BLYP run on tetragonal HfMn2P2 (I4/mmm) finished: formation enthalpy = -0.62 eV/atom
r²SCAN run on rhombohedral Sr8Ir4CoCu3 (R3m) finished: density of states N(E) averaged over approximately EF ± 0.4 eV = 0.574 states/eV per atom, spin polarization ratio near the Fermi energy = -17.00 %, highest spin magnetic moment among all atomic sites = 1.991 μB
SevenNet-0 (machine-learned potential) run on monoclinic NaGaHfTe4 (Cm) finished: Hill shear modulus = 6.91 GPa, modulus of elasticity (Hill average) = 18.78 GPa, isotropic Poisson ratio (VRH) = 0.360, polycrystalline longitudinal sound velocity = 2.335 km s⁻¹, transverse sound velocity vt of the polycrystalline aggregate = 1.093 km s⁻¹, Debye temperature (elastic) = 115.3 K
PBEsol run on rhombohedral Ti3MoCu4 (R-3m) finished: formation enthalpy = 0.04 eV/atom
PET-OMat-S (machine-learned potential) run on monoclinic Cu7Sn3 (C2/m), +3% strain applied along the [001] axis finished: volume per atom = 15.4 Å^3/atom
HSE06 run on orthorhombic MgTiCdGa (Pmmm), -1.5% (010) biaxial strain, out-of-plane dimension fixed finished: computed bandgap energy = 0.00 eV
r2SCAN+D3(BJ) run on triclinic AlBrI2 (P-1), at 8 GPa finished: volume per atom = 27.1 Å^3/atom
PBEsol run on NaFeClBr3 (P1) finished: formation enthalpy = -0.97 eV/atom
HSEsol run on trigonal Hg3Zn3Se4Te2 (P3m1), uniaxial [0001] strain of -4.5%, laterally clamped finished: computed Eg (direct) = 0.581 eV
r²SCAN run on rhombohedral Bi6O8Te (R-3) finished: formation enthalpy = -1.17 eV/atom
LDA run on rhombohedral MnTe2 (R-3m), biaxial ε∥ = -0.8%, (0001) plane finished: density of states N(E) averaged over approximately EF ± 0.2 eV = 0.749 states/eV per atom, spin polarization ratio near the Fermi energy = -17.10 %, highest spin magnetic moment among all atomic sites = 3.062 μB [measured: unstrained MnTe2 (cubic, Pa-3): ordered moment 5 μB (for Mn, 4.2 K)]
HLE16 run on β-HgS, +1.2% strain applied along the [110] axis finished: strong-absorption onset (α = 10 μm⁻¹) = 2.033 eV, optical reflectivity at a wavelength of 589 nm = 22.79 %, RI at 589 nm = 2.722, optical extinction coefficient at a wavelength of 589 nm = 0.499, RI at 193 nm = 1.512, optical extinction coefficient at a wavelength of 193 nm = 0.039 [measured: unstrained HgS (F-43m): refractive index 3.37 (at 589 nm, cation coordination 4, mean if anisotropic)]